First-principles data

| compound | system | theory | mean net Bader charge of Ti [e] | mean net Bader charge of Hf [e] | mean net Bader charge of Zr [e] | mean net Bader charge of O [e] |
|---|---|---|---|---|---|---|
| polar orthorhombic (Pca21) Hf0.5Zr0.5O2 with Ti on 12.5% of the cation sites | (111) film at +2% biaxial strain, one quasi-random Hf14Zr14Ti4O64 cell | r²SCAN+rVV10 | 2.36 | 2.73 | 2.69 | -1.33 |